DFT results

DD-PBE0 on HSE06 geometries predicts that a calcium substitutional on aluminum neighboring a calcium substitutional on aluminum (Ca_{Al}–Ca_{Al}) in wurtzite AlN (P6₃mc) (charge -1, spin 1/2, about Cs symmetry) has a N↑ − N↓ summed over all Al atoms of 0.00 electrons, a N↑ − N↓ summed over all Ca atoms of 0.05 electrons and a N↑ − N↓ summed over all N atoms of 0.95 electrons.
HSE06 predicts that a nitrogen substitutional on oxygen neighboring an aluminum vacancy defect (N_{O}–Vac_{Al}) in theta-Al₂O₃ (charge -1, spin 1/2, on the Al site with 4 O at a mean 1.77 Å and the O site with 3 Al at a mean 1.79 Å, about C1 symmetry) (remark: this charge is never the stable one) has a N↑ − N↓ summed over all Al atoms of 0.03 electrons, a N↑ − N↓ summed over all N atoms of 0.59 electrons and a N↑ − N↓ summed over all O atoms of 0.38 electrons.